DFT results

Q: What does harmonic transition-state theory on RPBE//rev-vdW-DF2 give for the surface reaction H2(ad) → 2 H(ad) on Rh(111) with coadsorbed CH2CHCH2 (3.0 nm⁻²) (simulation cell of 1.01 nm² in the surface plane) (remark: an adsorbed state may be short-lived; it may split as it lands)?
A: The log10(kf/s⁻¹) at 200 °C is 11.7, the log10(kf/s⁻¹) at 300 °C is 11.9 and the log10(kf/s⁻¹) at 400 °C is 12.0.

Q: What does harmonic transition-state theory on rev-vdW-DF2 give for the reaction SiH3N(CH3)2* → SiH2N(CH3)2* + H* on Co/Si-terminated CoSi(100) precovered with 1.3 iPr-amd per nm² (1.56 nm² cell, iPr-amd: N,N'-diisopropylacetamidinate) (remark: this method missed its lab check on clean surfaces' barriers; it may split as it lands; may be too fast, as any rise to the separated fragments isn't counted)?
A: The log10(kf/s⁻¹) at 200 °C is 12.8, the log10(kf/s⁻¹) at 300 °C is 12.9 and the log10(kf/s⁻¹) at 400 °C is 12.9.

Q: What does harmonic transition-state theory on optB88-vdW//rev-vdW-DF2 give for the reaction TaCp(CO)4* + H* → Ta(CO)4* + CpH* on Si-terminated TaSi2(10-12) (remark: the same calculation in rev-vdW-DF2 missed its lab check on barriers; the surface itself rearranges; a lower path, on which other bonds change too, may exist; DFT didn't follow the whole path)?
A: The log10 of the forward reaction rate per site in s⁻¹ at unit coverages and 200 °C is -3.1, the log10 of the forward reaction rate per site in s⁻¹ at unit coverages and 300 °C is -0.2, the log10 of the forward reaction rate per site in s⁻¹ at unit coverages and 400 °C is 1.8 and the log10 of the reverse reaction rate per site in s⁻¹ at unit coverages and 300 °C is -5.0.

Task: estimate the harmonic transition-state theory on RPBE//rev-vdW-DF2 result for the reaction Mo(NH2)(Cp)* → Mo(NH2)* + (Cp)* on Mo/N-terminated β-Mo2N(001) (remark: DFT didn't follow the whole path).
Answer: log10(kf/s⁻¹) at 200 °C -4.6, log10(kf/s⁻¹) at 300 °C -1.5, log10(kf/s⁻¹) at 400 °C 0.7 and log10 of the reverse reaction rate per site in s⁻¹ at unit coverages and 300 °C 9.6

Q: What does harmonic transition-state theory on RPBE//rev-vdW-DF2 give for the CH2CCHCCH* → CHCCHCCH* + H* step on the Si-terminated PtSi(011) slab (axes b < a < c)?
A: The log10(kf/s⁻¹) at 200 °C is -3.8, the log10(kf/s⁻¹) at 300 °C is -0.9, the log10(kf/s⁻¹) at 400 °C is 1.2, the log10 of the reverse reaction rate per site in s⁻¹ at unit coverages and 300 °C is 2.4 and the base-10 logarithm of the reactive sticking coefficient at 300 °C is 0.0.

Q: What does harmonic transition-state theory on r2SCAN+rVV10//rev-vdW-DF2 give for the bond-breaking step that turns adsorbed Ti(NH3)F into adsorbed Ti(NH2)F plus hydrogen adatom on N/Ti-terminated TiN(100) (remark: the same calculation in rev-vdW-DF2 missed its lab check on barriers)?
A: The log10(kf/s⁻¹) at 200 °C is 9.3, the log10(kf/s⁻¹) at 300 °C is 9.7, the log10(kf/s⁻¹) at 400 °C is 10.1 and the log10 of the reverse reaction rate per site in s⁻¹ at unit coverages and 300 °C is -0.5.

Task: estimate the harmonic transition-state theory on rev-vdW-DF2 result for the Cl-transfer step from adsorbed SiCl4 to the Mo(110) surface, SiCl4* → SiCl3* + Cl* (remark: this method missed its lab check on barriers; the saddle is mainly another motion than the bond's breaking; further bonds break past the saddle).
Answer: log10(kf/s⁻¹) at 200 °C 12.0, log10(kf/s⁻¹) at 300 °C 12.1, log10(kf/s⁻¹) at 400 °C 12.1, log10 of the reverse reaction rate per site in s⁻¹ at unit coverages and 300 °C -12.2 and base-10 logarithm of the reactive sticking coefficient at 300 °C 0.0

Task: estimate the harmonic transition-state theory on RPBE//rev-vdW-DF2 result for the reaction HCl* → Cl* + H* on Ru(0001) (remark: no saddle was found on the path; the reactant is unbound in this method, so this means little).
Answer: log10(kf/s⁻¹) at 200 °C 13.0, log10(kf/s⁻¹) at 300 °C 13.1 and log10(kf/s⁻¹) at 400 °C 13.1

Q: What does harmonic transition-state theory on rev-vdW-DF2 give for the elementary step *CH2C(O)CHC(CH2)O → *CH2CCHC(CH2)O + *O over Sc/Si-terminated ScSi(010) (lattice parameters ordered c < a < b) (remark: this method missed its lab check on barriers)?
A: The log10(kf/s⁻¹) at 200 °C is -3.8, the log10(kf/s⁻¹) at 300 °C is -0.9 and the log10(kf/s⁻¹) at 400 °C is 1.2.

Task: estimate the harmonic transition-state theory on optB88-vdW//rev-vdW-DF2 result for the reaction AlFI2* → AlI2* + F* on Al/Co-terminated CoAl(110) (remark: the same calculation in rev-vdW-DF2 missed its lab check on barriers; an adsorbate has partly split; the barrier may be too low, as DFT didn't follow the whole path).
Answer: log10(kf/s⁻¹) at 200 °C -5.3, log10(kf/s⁻¹) at 300 °C -2.1 and log10(kf/s⁻¹) at 400 °C 0.2

Task: estimate the harmonic transition-state theory on optB88-vdW//rev-vdW-DF2 result for the reaction SiH2F2* → SiHF2* + H* on Si-terminated C54-TiSi2(111) (remark: the same calculation in rev-vdW-DF2 missed its lab check on barriers; the path may rise further; only an estimate, as no saddle converged).
Answer: log10(kf/s⁻¹) at 200 °C 11.7, log10(kf/s⁻¹) at 300 °C 11.8, log10(kf/s⁻¹) at 400 °C 11.9, log10 of the reverse reaction rate per site in s⁻¹ at unit coverages and 300 °C 9.0 and base-10 logarithm of the reactive sticking coefficient at 300 °C -1.4

Q: What does harmonic transition-state theory on RPBE//rev-vdW-DF2 give for the reaction SiH4* + I* → SiH3* + HI* on Si-terminated NbSi2(10-12) (remark: a lower path, on which other bonds change too, may exist)?
A: The log10 of the forward reaction rate per site in s⁻¹ at unit coverages and 200 °C is -2.0, the log10 of the forward reaction rate per site in s⁻¹ at unit coverages and 300 °C is 0.8, the log10 of the forward reaction rate per site in s⁻¹ at unit coverages and 400 °C is 2.7 and the log10 of the reverse reaction rate per site in s⁻¹ at unit coverages and 300 °C is 9.7.